Simulation summary

Q: What does PET-OMAD-S (machine-learned potential) give for MgTl3 [P6_3/mmc] (under uniaxial strain of -1.5% in the [11-20] direction)?
A: The atomic volume is 26.4 Å3/atom.

Q: What does PBE+D3(BJ) give for As4S3Te3 [R3m]?
A: The atomic volume is 23.2 Å3/atom.

Task: estimate the DFT (PBEsol) result for Na3Bi [Fm-3m].
Answer: atomic volume 27.4 Å3/atom

Task: estimate the GFN1-xTB (tight binding) result for B2NAs [P-6m2] (remark: doubtful: it relaxed to a cell whose proportions differ from the given one's by over 8%).
Answer: atomic volume 12.3 Å3/atom

Q: What does PET-MAD-S 1.6 (machine-learned potential) give for TiHfSnPbO6 [F-43m] (P = 9 GPa)?
A: The atomic volume is 12.4 Å3/atom.

Q: What does SevenNet-l3i5 (machine-learned potential) give for Pd2GeSi [P21] (remark: doubtful: it relaxed to a cell whose proportions differ from the given one's by over 8%)?
A: The atomic volume is 15.3 Å3/atom.

Q: What does DFT (PBEsol) give for In3BSb2P2 [Cmm2] (P = 3 GPa)?
A: The atomic volume is 24.1 Å3/atom.

Task: estimate the PET-OMAD-S (machine-learned potential) result for MgZn3S2Se2 [Cm].
Answer: atomic volume 21.6 Å3/atom